DFT results

ordered Hf₀.₅Zr₀.₅O₂ (#88); HSE06@PBE; computed smallest direct gap: 6.277 eV